r2SCAN+U shifted to the HSE06 gap predicts that LaCo2PaO6 (R-3) has a photon energy hν at the 1 per micron onset of direct absorption of 4.36 eV, a computed excess of the optical onset over the energy gap of 0.31 eV, a photon energy hν at the 10 per micron onset of direct absorption of 4.93 eV, a direct absorption coefficient at 589 nm of 0.00 per μm and an ideal PCE at 0.5 μm absorber thickness (direct transitions only) of 0.0 %.
r²SCAN predicts that CuCo2Y6 (Immm) has a ⟨V_Bader⟩(Y) of 21.6 Å3, a ⟨V_Bader⟩(Co) of 27.3 Å3 and a ⟨V_Bader⟩(Cu) of 34.6 Å3.